Simulation summary

1. Ca₁₆O₃₂OsSi₇ [Cm, No. 8]: r2SCAN formation energy per atom -3.16 eV atom⁻¹